Relaxed structures from a DFT study of these cases:
- the reaction HfBr3* + F* + HBr(g) → HfBr4* + HF(g) at a top Hf atom (originally bonded to 6 F) on amorphous HfOF2
- the reaction HfBr4* → Hf vacancy + HfBr4(g) at a top Hf atom (originally bonded to 6 F) on amorphous HfOF2
- the reaction Hf* + 4 F* → Hf vacancy + HfF4(g) at a top Hf atom (originally bonded to 6 F) on amorphous HfOF2
- the reaction Hf* + 4 F* + 4 HBr(g) → Hf vacancy + HfBr4(g) + 4 HF(g) at a top Hf atom (originally bonded to 6 F) on amorphous HfOF2
- the reaction HfBr3* + F* + SiBr4(g) → HfBr4* + SiFBr3(g) at a top Hf atom (originally bonded to 6 F) on amorphous HfOF2
- the reaction Hf* + 4 F* + 4 SiBr4(g) → Hf vacancy + HfBr4(g) + 4 SiFBr3(g) at a top Hf atom (originally bonded to 6 F) on amorphous HfOF2
- a top Hf atom (originally bonded to 6 F) carrying 3 Br (the surface has 3 F fewer) on amorphous HfOF2
- a top Hf atom (originally bonded to 6 F) carrying 4 Br (the surface has 4 F fewer) on amorphous HfOF2

They can include metastable forms and reference structures, such as a clean host or a free molecule. Learned potentials proposed many of the starting structures, and made any amorphous part.

A slab (Br4F48Hf26O26), relaxed in r2SCAN+rVV10 with the first 36 atoms held:
104
Lattice="11.8 0 0 0 11.8 0 0 0 32.5" pbc="T T F"
F 8.302 3.018 6
F 3.425 2.494 6.614
F 1.346 1.052 7.099
F 0.21 4.776 7.08
F 6.943 0.965 7.198
F 10.165 1.207 7.404
F 5.303 10.45 7.397
O 11.278 10.572 7.471
O 2.032 9.123 7.688
Hf 8.49 2.426 7.787
F 11.496 7.227 7.981
Hf 2.991 1.745 8.289
F 5.58 5.36 8.307
F 3.144 11.524 8.331
F 10.253 3.521 8.374
Hf 11.736 0.439 8.486
Hf 0.27 9.194 8.462
Hf 3.799 9.376 8.499
O 4.122 7.472 8.623
O 7.626 3.801 8.783
Hf 11.379 5.32 8.775
F 4.939 1.356 8.904
F 7.758 10.149 8.856
Hf 6.371 11.631 8.862
F 3.465 3.66 9.016
F 1.748 5.72 8.99
F 9.46 5.774 9.131
O 8.056 1.02 9.328
O 1.35 1.747 9.431
Hf 3.831 5.732 9.371
F 10.28 8.85 9.618
Hf 7.201 5.455 9.745
O 7.505 7.398 9.68
O 0.691 10.729 9.743
O 5.174 10.18 9.813
O 10.751 1.074 10.111
F 0.099 4.152 10.284
F 2.785 9.299 10.307
Hf 8.438 8.888 10.464
F 11.41 6.564 10.585
O 5.394 5.451 10.714
F 6.308 0.143 10.909
F 9.155 10.886 10.988
Hf 8.95 1.117 11.124
Hf 0.341 2.3 11.181
F 3.154 6.322 11.196
F 3.43 11.578 11.226
F 7.237 2.478 11.409
F 9.831 2.9 11.393
O 2.158 3.106 11.621
F 8.01 5.118 11.567
F 4.864 8.145 11.698
Hf 1.519 10.49 11.7
O 0.516 8.784 11.82
O 7.053 9.548 11.784
Hf 5.074 10.319 11.85
F 4.69 2.48 12.045
O 0.906 0.617 12.105
O 9.218 8.137 12.187
Hf 11.198 7.303 12.484
Hf 4.897 6.191 12.551
F 10.252 0.698 12.818
F 7.819 0.676 12.893
O 3.24 9.884 12.926
F 5.327 0.236 13.128
O 11.748 2.855 13.125
F 6.103 4.343 13.098
Hf 6.356 2.099 13.204
O 10.084 5.539 13.154
O 6.739 6.796 13.156
Hf 3.035 3.028 13.263
O 3.564 4.939 13.437
O 0.745 6.016 13.362
Hf 7.551 8.615 13.518
F 8.066 3.159 13.737
O 0.608 10.679 13.701
Hf 8.116 5.298 13.811
O 5.704 9.471 13.908
Hf 0.057 0.939 14.09
O 4.008 7.238 14.104
F 2.102 1.459 14.272
Hf 11.37 4.46 14.32
F 11.215 8.371 14.308
F 4.756 2.501 14.449
F 8.616 10.063 14.529
Hf 3.852 9.136 14.58
F 1.749 3.955 14.688
Hf 2.325 6.137 14.733
F 8.623 7.216 14.664
O 1.954 8.165 15.126
F 10.057 0.211 15.242
F 9.591 4.498 15.286
Hf 0.693 9.688 15.338
F 11.431 2.498 15.443
F 7.076 5.132 15.405
Br 6.883 1.122 15.82
F 0.407 5.636 15.796
F 2.735 10.379 15.791
F 0.583 11.707 15.928
F 3.071 5.698 16.427
Hf 8.662 11.13 16.377
Br 6.89 9.344 16.96
Br 10.607 9.298 17.146
Br 9.06 0.388 18.566

A slab (Br4F48Hf26O26), relaxed in r2SCAN+rVV10 with the first 36 atoms held:
104
Lattice="11.8 0 0 0 11.8 0 0 0 32.5" pbc="T T F"
F 8.302 3.018 6
F 3.425 2.494 6.614
F 1.346 1.052 7.099
F 0.21 4.776 7.08
F 6.943 0.965 7.198
F 10.165 1.207 7.404
F 5.303 10.45 7.397
O 11.278 10.572 7.471
O 2.032 9.123 7.688
Hf 8.49 2.426 7.787
F 11.496 7.227 7.981
Hf 2.991 1.745 8.289
F 5.58 5.36 8.307
F 3.144 11.524 8.331
F 10.253 3.521 8.374
Hf 11.736 0.439 8.486
Hf 0.27 9.194 8.462
Hf 3.799 9.376 8.499
O 4.122 7.472 8.623
O 7.626 3.801 8.783
Hf 11.379 5.32 8.775
F 4.939 1.356 8.904
F 7.758 10.149 8.856
Hf 6.371 11.631 8.862
F 3.465 3.66 9.016
F 1.748 5.72 8.99
F 9.46 5.774 9.131
O 8.056 1.02 9.328
O 1.35 1.747 9.431
Hf 3.831 5.732 9.371
F 10.28 8.85 9.618
Hf 7.201 5.455 9.745
O 7.505 7.398 9.68
O 0.691 10.729 9.743
O 5.174 10.18 9.813
O 10.751 1.074 10.111
F 0.084 4.132 10.302
F 2.743 9.275 10.289
Hf 8.427 8.892 10.473
F 11.485 6.656 10.579
O 5.392 5.478 10.716
F 6.313 0.164 10.896
F 9.17 10.903 11.002
Hf 8.918 1.119 11.13
F 3.419 11.647 11.111
Hf 0.332 2.269 11.218
F 3.135 6.344 11.176
F 7.221 2.506 11.401
F 9.814 2.886 11.386
F 8.012 5.129 11.566
Hf 1.578 10.547 11.618
O 2.151 2.974 11.663
F 4.805 8.186 11.68
O 7.052 9.577 11.76
Hf 5.075 10.389 11.855
F 4.687 2.593 12.066
O 0.482 8.996 12.068
O 9.218 8.175 12.192
O 0.773 0.499 12.254
Hf 11.182 7.368 12.495
Hf 4.882 6.266 12.552
F 7.764 0.71 12.879
F 10.152 0.742 12.948
O 3.197 10.034 12.898
F 5.275 0.343 13.082
O 11.698 2.933 13.113
F 6.101 4.407 13.123
O 10.087 5.62 13.123
O 6.74 6.858 13.123
Hf 6.344 2.176 13.215
Hf 3.027 3.068 13.318
O 0.758 6.085 13.332
O 3.529 4.989 13.396
Hf 7.511 8.69 13.543
F 8.072 3.213 13.726
Hf 8.106 5.368 13.8
O 5.656 9.557 13.76
Hf 11.739 1.026 14.182
O 4.063 7.268 14.152
F 2.003 1.568 14.33
Hf 11.38 4.565 14.288
F 11.103 8.243 14.389
F 8.644 10.209 14.412
F 4.727 2.559 14.471
F 8.604 7.262 14.647
Hf 3.825 9.24 14.57
F 1.723 4.042 14.693
Hf 2.357 6.216 14.718
O 0.57 11.019 14.733
O 1.978 8.256 15.077
F 9.608 4.577 15.26
F 7.085 5.179 15.398
F 11.438 2.566 15.495
F 10.08 0.281 15.553
Hf 0.486 9.387 15.717
Br 6.835 1.151 15.788
F 0.395 5.778 15.766
F 3.583 10.487 15.994
F 3.048 5.72 16.411
Hf 8.528 11.071 16.363
Br 6.702 9.191 16.558
Br 10.087 9.041 17.167
F 1.253 9.77 17.401
Br 8.597 0.116 18.672

A slab (Br4F48Hf26O26), relaxed in r2SCAN+rVV10 with the first 36 atoms held:
104
Lattice="11.8 0 0 0 11.8 0 0 0 32.5" pbc="T T F"
F 8.302 3.018 6
F 3.425 2.494 6.614
F 1.346 1.052 7.099
F 0.21 4.776 7.08
F 6.943 0.965 7.198
F 10.165 1.207 7.404
F 5.303 10.45 7.397
O 11.278 10.572 7.471
O 2.032 9.123 7.688
Hf 8.49 2.426 7.787
F 11.496 7.227 7.981
Hf 2.991 1.745 8.289
F 5.58 5.36 8.307
F 3.144 11.524 8.331
F 10.253 3.521 8.374
Hf 11.736 0.439 8.486
Hf 0.27 9.194 8.462
Hf 3.799 9.376 8.499
O 4.122 7.472 8.623
O 7.626 3.801 8.783
Hf 11.379 5.32 8.775
F 4.939 1.356 8.904
F 7.758 10.149 8.856
Hf 6.371 11.631 8.862
F 3.465 3.66 9.016
F 1.748 5.72 8.99
F 9.46 5.774 9.131
O 8.056 1.02 9.328
O 1.35 1.747 9.431
Hf 3.831 5.732 9.371
F 10.28 8.85 9.618
Hf 7.201 5.455 9.745
O 7.505 7.398 9.68
O 0.691 10.729 9.743
O 5.174 10.18 9.813
O 10.751 1.074 10.111
F 0.082 4.139 10.306
F 2.734 9.274 10.292
Hf 8.418 8.896 10.472
F 11.503 6.669 10.552
O 5.389 5.48 10.72
F 6.327 0.156 10.899
F 9.18 10.895 11.021
Hf 8.923 1.106 11.143
F 3.41 11.647 11.091
Hf 0.347 2.273 11.206
F 3.123 6.354 11.164
F 9.812 2.873 11.399
F 7.248 2.484 11.453
F 8.018 5.1 11.555
Hf 1.567 10.551 11.623
O 2.17 2.992 11.669
F 4.784 8.204 11.662
O 7.034 9.563 11.762
Hf 5.061 10.392 11.859
F 4.732 2.591 12.079
O 0.453 9.014 12.095
O 9.208 8.166 12.173
O 0.796 0.521 12.255
Hf 4.874 6.301 12.535
Hf 11.159 7.359 12.457
F 7.78 0.669 12.905
O 3.171 10.074 12.909
F 10.186 0.767 13.014
F 5.249 0.342 13.062
O 11.713 2.958 13.082
F 6.159 4.354 13.133
O 10.1 5.593 13.066
O 6.731 6.818 13.112
Hf 6.367 2.13 13.264
Hf 3.091 3.104 13.299
O 0.771 6.12 13.301
O 3.578 5.023 13.395
Hf 7.472 8.65 13.537
Hf 8.119 5.319 13.788
O 5.618 9.562 13.76
F 8.06 3.121 13.864
O 4.019 7.325 14.121
Hf 0.021 1.112 14.186
F 2.083 1.594 14.315
Hf 11.422 4.597 14.255
F 11.022 8.167 14.391
F 8.557 10.17 14.433
F 4.776 2.552 14.505
F 1.779 4.105 14.64
F 8.657 7.2 14.561
Hf 3.776 9.272 14.589
Hf 2.345 6.274 14.711
O 0.53 11.05 14.729
O 1.902 8.316 15.082
F 9.642 4.572 15.224
F 7.118 5.198 15.404
F 11.69 2.77 15.467
F 0.41 5.821 15.744
Hf 0.301 9.391 15.651
Br 6.568 0.621 15.846
F 3.604 10.411 16.114
Br 10.022 0.825 16.327
F 3.063 5.785 16.395
Br 6.739 8.573 16.389
F 10.082 9.526 16.391
Hf 8.36 10.638 16.505
F 0.77 9.587 17.466
Br 8.196 10.755 18.949

A slab (Br4F48Hf26O26), relaxed in r2SCAN+rVV10 with the first 36 atoms held:
104
Lattice="11.8 0 0 0 11.8 0 0 0 32.5" pbc="T T F"
F 8.302 3.018 6
F 3.425 2.494 6.614
F 1.346 1.052 7.099
F 0.21 4.776 7.08
F 6.943 0.965 7.198
F 10.165 1.207 7.404
F 5.303 10.45 7.397
O 11.278 10.572 7.471
O 2.032 9.123 7.688
Hf 8.49 2.426 7.787
F 11.496 7.227 7.981
Hf 2.991 1.745 8.289
F 5.58 5.36 8.307
F 3.144 11.524 8.331
F 10.253 3.521 8.374
Hf 11.736 0.439 8.486
Hf 0.27 9.194 8.462
Hf 3.799 9.376 8.499
O 4.122 7.472 8.623
O 7.626 3.801 8.783
Hf 11.379 5.32 8.775
F 4.939 1.356 8.904
F 7.758 10.149 8.856
Hf 6.371 11.631 8.862
F 3.465 3.66 9.016
F 1.748 5.72 8.99
F 9.46 5.774 9.131
O 8.056 1.02 9.328
O 1.35 1.747 9.431
Hf 3.831 5.732 9.371
F 10.28 8.85 9.618
Hf 7.201 5.455 9.745
O 7.505 7.398 9.68
O 0.691 10.729 9.743
O 5.174 10.18 9.813
O 10.751 1.074 10.111
F 0.088 4.13 10.297
F 2.748 9.279 10.289
Hf 8.432 8.893 10.465
F 11.472 6.66 10.609
O 5.392 5.467 10.711
F 6.314 0.158 10.899
F 9.16 10.905 10.996
Hf 8.91 1.126 11.131
F 3.428 11.637 11.146
Hf 0.324 2.265 11.218
F 3.138 6.345 11.176
F 7.212 2.501 11.401
F 9.8 2.897 11.361
F 8.011 5.132 11.567
Hf 1.579 10.551 11.615
O 2.147 2.96 11.652
F 4.822 8.178 11.67
O 7.048 9.574 11.747
Hf 5.078 10.372 11.861
F 4.684 2.573 12.064
O 0.49 9.004 12.064
O 9.221 8.198 12.203
O 0.771 0.492 12.261
Hf 4.887 6.25 12.543
Hf 11.197 7.385 12.535
F 7.762 0.717 12.891
F 10.148 0.749 12.91
O 3.206 9.982 12.911
F 5.285 0.325 13.099
O 11.678 2.948 13.1
F 6.094 4.403 13.126
O 6.741 6.853 13.117
Hf 6.341 2.175 13.222
O 10.075 5.654 13.152
Hf 3.017 3.05 13.309
O 0.754 6.068 13.333
O 3.534 4.97 13.383
Hf 7.521 8.688 13.516
F 8.08 3.229 13.699
Hf 8.101 5.371 13.808
O 5.662 9.544 13.78
O 4.057 7.265 14.123
Hf 11.705 1.041 14.187
F 1.982 1.56 14.325
Hf 11.37 4.563 14.294
F 11.202 8.288 14.424
F 4.705 2.546 14.464
F 8.524 10.24 14.451
Hf 3.828 9.206 14.583
F 1.72 4.02 14.679
Hf 2.361 6.173 14.715
F 8.576 7.293 14.672
O 0.471 11.064 14.799
O 1.992 8.172 15.071
F 9.593 4.576 15.265
F 7.072 5.186 15.402
F 9.985 0.39 15.496
F 11.435 2.599 15.492
Br 6.843 1.291 15.815
F 0.412 5.739 15.776
Hf 0.628 9.423 15.782
F 2.918 10.416 15.844
F 3.094 5.664 16.389
Hf 8.499 11.153 16.381
Br 6.5 9.445 16.706
Br 10.042 9.124 17.064
F 1.142 9.557 17.599
Br 8.684 0.241 18.668

A slab (Br4F48Hf26O26), relaxed in r2SCAN+rVV10 with the first 36 atoms held:
104
Lattice="11.8 0 0 0 11.8 0 0 0 32.5" pbc="T T F"
F 8.302 3.018 6
F 3.425 2.494 6.614
F 1.346 1.052 7.099
F 0.21 4.776 7.08
F 6.943 0.965 7.198
F 10.165 1.207 7.404
F 5.303 10.45 7.397
O 11.278 10.572 7.471
O 2.032 9.123 7.688
Hf 8.49 2.426 7.787
F 11.496 7.227 7.981
Hf 2.991 1.745 8.289
F 5.58 5.36 8.307
F 3.144 11.524 8.331
F 10.253 3.521 8.374
Hf 11.736 0.439 8.486
Hf 0.27 9.194 8.462
Hf 3.799 9.376 8.499
O 4.122 7.472 8.623
O 7.626 3.801 8.783
Hf 11.379 5.32 8.775
F 4.939 1.356 8.904
F 7.758 10.149 8.856
Hf 6.371 11.631 8.862
F 3.465 3.66 9.016
F 1.748 5.72 8.99
F 9.46 5.774 9.131
O 8.056 1.02 9.328
O 1.35 1.747 9.431
Hf 3.831 5.732 9.371
F 10.28 8.85 9.618
Hf 7.201 5.455 9.745
O 7.505 7.398 9.68
O 0.691 10.729 9.743
O 5.174 10.18 9.813
O 10.751 1.074 10.111
F 0.043 4.183 10.322
F 2.793 9.274 10.309
F 11.457 6.587 10.514
Hf 8.429 8.887 10.494
O 5.414 5.47 10.745
F 6.355 0.108 10.91
F 9.143 10.902 11.047
Hf 8.939 1.136 11.133
Hf 0.404 2.327 11.133
F 3.161 6.357 11.184
F 3.455 11.569 11.188
F 7.231 2.52 11.437
O 2.255 3.148 11.424
F 9.903 2.883 11.499
F 8.073 5.035 11.52
F 4.887 8.158 11.738
Hf 1.569 10.473 11.725
O 0.567 8.733 11.816
O 7.064 9.475 11.863
Hf 5.077 10.305 11.878
F 4.654 2.512 12.044
O 0.996 0.639 12.051
O 9.236 8.019 12.16
Hf 11.257 7.272 12.419
Hf 4.854 6.228 12.589
F 7.807 0.739 12.87
F 10.288 0.843 12.922
O 3.275 9.938 12.946
O 10.168 5.344 12.954
F 5.334 0.235 13.105
O 0.37 2.919 13.112
Hf 6.268 2.106 13.238
Hf 2.864 3.07 13.201
O 6.776 6.677 13.189
F 6.119 4.334 13.27
O 3.513 4.956 13.408
O 0.752 5.975 13.355
Hf 8.299 5.207 13.566
Hf 7.599 8.485 13.586
O 0.559 10.674 13.617
F 8.072 3.163 13.764
Hf 0.202 0.888 13.987
O 5.771 9.493 14.038
O 3.97 7.312 14.09
F 2.172 1.397 14.33
Hf 11.421 4.42 14.321
F 11.1 8.221 14.269
F 4.583 2.524 14.388
F 8.77 6.92 14.564
Hf 2.33 6.187 14.741
Br 8.963 10.497 14.701
F 1.771 3.999 14.831
Hf 3.671 9.229 14.76
O 1.849 8.174 15.058
F 11.217 2.475 15.248
F 9.507 4.548 15.185
Hf 0.421 9.594 15.344
F 4.615 11.03 15.597
F 7.267 8.469 15.69
Br 6.88 1.25 15.775
F 0.292 5.644 15.776
F 2.245 10.449 15.769
F 11.73 11.682 15.762
Hf 6.464 10.339 16.013
F 3.033 5.753 16.447
F 11.296 9.238 16.961
Br 4.712 8.558 17.152
Br 7.44 10.613 18.272

A slab (Br4F48Hf26O26), relaxed in r2SCAN+rVV10 with the first 36 atoms held:
104
Lattice="11.8 0 0 0 11.8 0 0 0 32.5" pbc="T T F"
F 8.302 3.018 6
F 3.425 2.494 6.614
F 1.346 1.052 7.099
F 0.21 4.776 7.08
F 6.943 0.965 7.198
F 10.165 1.207 7.404
F 5.303 10.45 7.397
O 11.278 10.572 7.471
O 2.032 9.123 7.688
Hf 8.49 2.426 7.787
F 11.496 7.227 7.981
Hf 2.991 1.745 8.289
F 5.58 5.36 8.307
F 3.144 11.524 8.331
F 10.253 3.521 8.374
Hf 11.736 0.439 8.486
Hf 0.27 9.194 8.462
Hf 3.799 9.376 8.499
O 4.122 7.472 8.623
O 7.626 3.801 8.783
Hf 11.379 5.32 8.775
F 4.939 1.356 8.904
F 7.758 10.149 8.856
Hf 6.371 11.631 8.862
F 3.465 3.66 9.016
F 1.748 5.72 8.99
F 9.46 5.774 9.131
O 8.056 1.02 9.328
O 1.35 1.747 9.431
Hf 3.831 5.732 9.371
F 10.28 8.85 9.618
Hf 7.201 5.455 9.745
O 7.505 7.398 9.68
O 0.691 10.729 9.743
O 5.174 10.18 9.813
O 10.751 1.074 10.111
F 0.086 4.182 10.309
F 2.785 9.295 10.308
F 11.424 6.583 10.548
Hf 8.443 8.886 10.463
O 5.403 5.451 10.741
F 6.384 0.113 10.891
F 9.192 10.875 11.021
Hf 8.933 1.093 11.133
Hf 0.365 2.323 11.149
F 3.124 6.327 11.18
F 3.431 11.588 11.207
F 9.825 2.866 11.438
F 7.257 2.483 11.502
F 8.041 5.027 11.547
O 2.208 3.095 11.594
F 4.832 8.143 11.608
Hf 1.546 10.493 11.742
O 0.534 8.766 11.821
O 7.067 9.538 11.769
Hf 5.049 10.304 11.866
O 0.923 0.64 12.061
F 4.759 2.57 12.106
O 9.209 8.073 12.181
Hf 11.219 7.317 12.444
Hf 4.837 6.291 12.553
F 7.838 0.673 12.919
F 5.361 0.26 13.035
F 10.223 0.71 12.973
O 10.094 5.452 13.016
O 3.237 9.932 12.951
O 0.016 2.9 13.08
O 6.749 6.706 13.106
Hf 6.371 2.07 13.311
Hf 3.057 3.063 13.256
F 6.191 4.319 13.359
O 3.571 4.977 13.426
O 0.716 6.01 13.365
Hf 7.482 8.578 13.489
Hf 8.235 5.256 13.619
O 0.602 10.702 13.661
O 5.657 9.329 13.783
F 8.106 3.139 13.886
Hf 0.141 0.924 14
O 3.986 7.311 14.111
F 2.136 1.472 14.278
Hf 11.387 4.438 14.314
F 11.094 8.301 14.297
F 4.718 2.461 14.499
F 1.748 3.969 14.681
Hf 2.323 6.195 14.732
F 8.485 6.994 14.704
Hf 3.78 9.254 14.725
O 1.913 8.18 15.095
F 6.728 1.157 15.226
F 9.497 4.62 15.23
Br 8.476 10.244 15.21
F 4.653 11.174 15.224
F 11.313 2.518 15.358
Hf 0.516 9.618 15.371
F 0.378 5.61 15.793
F 2.352 10.443 15.832
F 11.693 11.686 15.767
F 3.089 5.695 16.397
Hf 6.112 11.565 16.604
F 11.354 9.261 16.968
Br 5.329 9.036 17.097
Br 4.481 1.127 17.826
Br 7.875 11.673 18.343

A slab (Br4F48Hf26O26), relaxed in r2SCAN+rVV10 with the first 36 atoms held:
104
Lattice="11.8 0 0 0 11.8 0 0 0 32.5" pbc="T T F"
F 8.302 3.018 6
F 3.425 2.494 6.614
F 1.346 1.052 7.099
F 0.21 4.776 7.08
F 6.943 0.965 7.198
F 10.165 1.207 7.404
F 5.303 10.45 7.397
O 11.278 10.572 7.471
O 2.032 9.123 7.688
Hf 8.49 2.426 7.787
F 11.496 7.227 7.981
Hf 2.991 1.745 8.289
F 5.58 5.36 8.307
F 3.144 11.524 8.331
F 10.253 3.521 8.374
Hf 11.736 0.439 8.486
Hf 0.27 9.194 8.462
Hf 3.799 9.376 8.499
O 4.122 7.472 8.623
O 7.626 3.801 8.783
Hf 11.379 5.32 8.775
F 4.939 1.356 8.904
F 7.758 10.149 8.856
Hf 6.371 11.631 8.862
F 3.465 3.66 9.016
F 1.748 5.72 8.99
F 9.46 5.774 9.131
O 8.056 1.02 9.328
O 1.35 1.747 9.431
Hf 3.831 5.732 9.371
F 10.28 8.85 9.618
Hf 7.201 5.455 9.745
O 7.505 7.398 9.68
O 0.691 10.729 9.743
O 5.174 10.18 9.813
O 10.751 1.074 10.111
F 0.082 4.171 10.301
F 2.823 9.295 10.336
F 11.434 6.573 10.536
Hf 8.43 8.893 10.472
O 5.391 5.485 10.723
F 6.303 0.139 10.899
F 9.146 10.884 11.016
Hf 8.95 1.118 11.131
Hf 0.374 2.316 11.151
F 3.153 6.372 11.186
F 3.44 11.591 11.207
F 7.247 2.459 11.4
F 9.864 2.874 11.449
F 8.023 5.085 11.549
O 2.211 3.108 11.552
F 4.89 8.201 11.759
O 0.548 8.736 11.839
Hf 5.041 10.335 11.816
Hf 1.546 10.454 11.76
O 7.034 9.522 11.853
O 0.922 0.607 12.049
F 4.682 2.405 12.038
O 9.234 8.092 12.154
Hf 11.232 7.23 12.452
Hf 4.856 6.234 12.57
F 7.817 0.659 12.871
F 10.226 0.692 12.971
O 3.346 9.946 13.004
O 0.075 2.863 13.089
F 6.118 4.265 13.085
O 10.106 5.475 13.121
O 6.739 6.724 13.14
F 5.406 0.156 13.15
Hf 6.348 2.087 13.215
Hf 3.017 3.033 13.238
O 0.77 5.963 13.324
O 3.574 4.941 13.425
Hf 7.603 8.482 13.497
F 8.123 3.099 13.681
O 0.643 10.665 13.676
Hf 8.13 5.199 13.789
Hf 0.154 0.896 13.999
O 3.962 7.317 14.07
F 2.157 1.414 14.269
Hf 11.388 4.417 14.311
F 11.109 8.234 14.291
F 4.699 2.468 14.413
O 5.952 9.386 14.361
F 1.773 3.935 14.709
Hf 2.332 6.144 14.724
F 8.633 7.083 14.659
Hf 3.671 9.18 14.809
O 1.875 8.143 15.094
Br 8.862 10.2 15.091
F 9.595 4.45 15.26
F 11.367 2.428 15.353
F 7.074 5.021 15.371
Hf 0.448 9.57 15.384
F 4.536 11.106 15.566
Br 6.968 1.319 15.822
F 0.4 5.627 15.76
F 11.635 11.624 15.753
F 2.261 10.378 15.898
Hf 6.388 10.562 16.051
F 3.083 5.675 16.401
F 11.335 9.206 17.009
Br 4.929 8.515 17.111
Br 7.332 10.667 18.349
